The (10-10) face of indium gallium sulfide InGaS3 (space group P61, No. 169) was studied in band alignment (HSE06, as a correction to r2SCAN+rVV10) (remark: about 0.3 eV more on a face of like energy), where its E_v(CdTe) − E_v (HSE06, lowest-energy facet) equals 0.98 eV. Within band alignment (HSE06, as a correction to r2SCAN+rVV10), the (10-1) surface of LiAlMo2O8 (space group P-1) (remark: about 0.6 eV more on a face of like energy) is found to have an E_v(CdTe) − E_v (HSE06, lowest-energy facet) of 3.43 eV.